An O atom (bonded to 3 Ga at 1.87 to 1.91 Å) in amorphous Ga-Zn-O with Ga:Zn = 2:1 (defect-free, quenched sample 6) was studied in HSE06 on r²SCAN geometries (remark: such values missed their lab check; a learned potential made the glass), where its nuclear quadrupole coupling constant C_Q of ¹⁷O equals 5.12 MHz.
Within HSE06 on r²SCAN geometries, an O atom (bonded to 3 Ga; 2.61 Å from the defect) at an O vacancy holding one H (charge -1; as H on metal; the missing O was bonded to 3 Ga; nearest metals Ga at 1.7 Å, Ga at 1.7 Å, Ga at 2.0 Å, Ga at 3.3 Å and Ga at 3.3 Å) in Ga₂O₃ in the amorphous state (remark: such values missed their lab check; a learned potential made the glass; metals trap two of the electrons) is found to have a nuclear quadrupole coupling constant C_Q of ¹⁷O of -4.99 MHz.
Within HSE06 on r²SCAN geometries, an O atom (bonded to 3 Ga; 2.76 Å from the defect) at an O vacancy (charge 0; the missing O was bonded to 2 In and 1 Ga; nearest metals Ga at 1.5 Å, In at 1.8 Å, In at 2.3 Å, Ga at 3.4 Å and Ga at 3.4 Å) in amorphous In-Ga-O with In:Ga = 1:2 (remark: such values missed their lab check; a learned potential made the glass) is found to have a nuclear quadrupole coupling constant C_Q of ¹⁷O of 6.45 MHz.
Within r²SCAN, an O atom (bonded to 1 In, 2 Ga and 1 Zn at 1.89 to 2.31 Å) in amorphous 1:1:4 indium-gallium-zinc oxide (defect-free, quenched sample 5) (remark: such values missed their lab check; a learned potential made the glass; the sign means little, as η is near 1) is found to have a nuclear quadrupole coupling constant C_Q of ¹⁷O of 1.56 MHz and a quadrupolar asymmetry parameter η_Q of 0.93.